{"compound": "YAgNi", "space_group": "Imma", "method": "DFT (PBEsol)", "remark": "without LO-TO splitting", "top optical phonon [cm-1]": 250}
{"compound": "LiCuInAlSe4", "space_group": "I-4", "method": "PET-OMat-S (machine-learned potential)", "shear modulus (Hill average) [GPa]": 20.43, "Young's modulus (Hill average) [GPa]": 53.24, "elastic constant C11 [GPa]": 61.14, "elastic constant C12 [GPa]": 35.55, "elastic constant C13 [GPa]": 36.54, "elastic constant C33 [GPa]": 66.05}
{"compound": "H2InBr5", "space_group": "P1", "method": "vdW-DF2", "volume [Å³/atom]": 31.4}
{"compound": "MnFeCoNi", "space_group": "I-4m2", "method": "DFT (PBEsol)", "remark": "doubtful", "lattice constant a [Å]": 3.457, "lattice constant c [Å]": 7.080, "density [g/cm³]": 8.966, "mean distance to the nearest neighbour [Å]": 2.444, "mean distance from Mn to its 12 nearest neighbours [Å]": 2.464, "mean distance from Fe to its 12 nearest neighbours [Å]": 2.464}
{"compound": "dipotassium sulfate", "space_group": "I4/mmm", "method": "HISS", "calculated band gap [eV]": 2.57}
{"compound": "La2PtCuGe2", "space_group": "P-6m2", "method": "DFT (PBEsol)", "remark": "doubtful", "resistivity times mean free path, ρλ (along c) [10⁻¹⁶ Ω m²]": 63.99}
{"compound": "HfSn4S6Se4", "space_group": "P3m1", "system": "biaxially strained by +0.75% in the (0001) plane", "method": "r²SCAN+D3(BJ)-ATM", "volume [Å³/atom]": 24.5}
{"compound": "Sc2InAl2N5", "space_group": "R-3m", "system": "pressurized to 4 GPa", "method": "DFT (r2SCAN)", "lowest optical phonon at the zone centre (negative if imaginary) [cm⁻¹]": 106.2, "mean lattice thermal conductivity at 300 K [W/(m K)]": 12.94, "lattice thermal conductivity across the c axis at 300 K [W/(m K)]": 15.63, "lattice thermal conductivity along the c axis at 300 K [W/(m K)]": 7.568, "mean lattice thermal conductivity at 300 K with a single isotope of each element [W/(m K)]": 12.95}
{"compound": "TaRh", "space_group": "P21/m", "method": "DFT (PBEsol)", "phonon-limited resistivity at 300 K [μΩ cm]": 20.2}
{"compound": "Hg3ZnSe4", "space_group": "R3m", "system": "+1% biaxial strain in the (11-20) plane", "method": "r²SCAN+D4", "volume [Å³/atom]": 27.7}
{"compound": "CuAlGaS3Br", "space_group": "Cm", "system": "+3% [001]/[010] shear strain", "method": "DFT (PBEsol)", "lowest optical phonon at the zone centre (negative if imaginary) [cm⁻¹]": 50.59}
{"compound": "PdGeTe4", "space_group": "P2/m", "method": "LDA (VWN)", "density of states within about 0.2 eV of the Fermi level [states/eV per atom]": 0.555}
{"compound": "K2ThSnS4", "space_group": "P2/m", "method": "DFT (r2SCAN)", "hole mass (harmonic mean over directions) [m_e]": 0.602}
{"compound": "BiN2F5", "space_group": "Immm", "system": "+2.4% [010]/[100] shear strain", "method": "evGW0@r²SCAN", "calculated band gap [eV]": 7.00}
{"compound": "ZnAl3", "space_group": "Cmmm", "method": "hybrid DFT (HSE06)", "remark": "without LO-TO splitting", "top optical phonon [cm-1]": 336}
{"compound": "bismuth selenide chloride", "space_group": "Cmc21", "method": "DFT-LDA", "volume [Å³/atom]": 27.7}
{"compound": "Ta2GaC", "space_group": "R-3m", "method": "DFT (PBEsol)", "bulk modulus [GPa]": 197}
{"compound": "Sr2Mg2SiGe", "space_group": "Pmc21", "method": "optPBE-vdW", "bulk modulus [GPa]": 42}
{"compound": "AlPS2Se2", "space_group": "P1", "method": "DFT (PBEsol)", "calculated smallest direct gap [eV]": 1.942}
{"compound": "NiAgIn4", "space_group": "P4/mmm", "method": "hybrid DFT (HSE06)", "density of states within about 0.2 eV of the Fermi level [states/eV per atom]": 0.291}
{"compound": "PtAuAg2", "space_group": "P-6m2", "method": "DFT (r2SCAN)", "resistivity from phonons at 300 K (in the basal plane) [μΩ cm]": 3.363, "resistivity from phonons at 300 K (along c) [μΩ cm]": 4.708, "electron-phonon coupling constant λ": 0.220, "electrons' mean free path at 300 K [nm]": 31.31}
{"compound": "chalcopyrite ZnSiAs2", "space_group": "I-42d", "system": "at 0.5 GPa", "method": "SevenNet-0 (machine-learned potential)", "volume [Å³/atom]": 22.3}
{"compound": "NbTa4Mo", "space_group": "P3m1", "method": "r²SCAN+rVV10", "density of states within about 0.2 eV of the Fermi level [states/eV per atom]": 1.073}
{"compound": "Ta8Zr3Nb", "space_group": "C2/m", "method": "hybrid DFT (HSE06)", "density of states within about 0.4 eV of the Fermi level [states/eV per atom]": 1.069, "energy of mixing from Ta2Nb and Ta2Zr in the I4/mmm structure [meV/atom]": 26.08}